Computed values

DD-PBE0 on HSE06 geometries gives Na_Al in wurtzite AlN (charge q = +2, electron spin 1, symmetry ≈ C_3v) (remark: the ground state is unsure; may be spin-contaminated) a sum of Al atomic spin populations of 0.01 electrons, a sum of N atomic spin populations of 1.91 electrons and a sum of Na atomic spin populations of 0.08 electrons. DD-PBE0 on HSE06 geometries gives Hg_Al in alpha-Al₂O₃ (spin-1/2 center with charge +2 and roughly C1 symmetry) a sum of Al atomic spin populations of -0.01 electrons, a sum of Hg atomic spin populations of 0.16 electrons and a sum of O atomic spin populations of 0.85 electrons. DD-PBE0 on HSE06 geometries predicts that Al_Hf–N_O in ordered Hf₀.₅Zr₀.₅O₂ (Pc, no. 7) (polar o-phase, (001) planes stacked Hf/Zr/Hf/Zr, q = +1, spin state S = 1/2, O site with a first shell of 2 Hf + 1 Zr at d_avg = 2.11 Å, local symmetry ~C1) has a sum of Al atomic spin populations of 0.00 electrons, a sum of Hf atomic spin populations of 0.01 electrons, a sum of N atomic spin populations of 0.80 electrons, a sum of O atomic spin populations of 0.19 electrons and a sum of Zr atomic spin populations of 0.00 electrons.